Computed values

## Ta/Cu(111) (single adatom, 3% biaxial tensile strain)
r2SCAN+rVV10 results
remark: not checked against measurements
lowest hopping diffusion barrier: 0.051 eV

## atomic Na on a single SnS₂ sheet (1T polytype, isolated adatom)
HSE06//r2SCAN+rVV10 results
remark: the same calculation in r2SCAN+rVV10 missed its lab check on barriers; the program warned about an electronic state; may depend on the cell and k-mesh
lowest hopping diffusion barrier: 0.112 eV

## a single Na adatom on Si(100)-(2×1), with one H on each dimer atom
rev-vdW-DF2 results
remark: the same calculation in r2SCAN+rVV10 missed its lab check on barriers
lowest hopping diffusion barrier: 0.099 eV
hopping barrier in the direction with the second-lowest diffusion barrier: 0.342 eV

## isolated Mo adatom on Al(111) whose top layer contains Mn at a fraction of 1/4
RPBE results
remark: not checked against measurements; the search for paths was incomplete; a lower route may have been missed; the adatom is metastable, as it's lower once it enters or rearranges the surface; the adatom is partly embedded, or the surface buckles under it; the added element's arrangement is assumed
lowest hopping diffusion barrier: 2.111 eV
Ea for exchange with a surface atom: 0.369 eV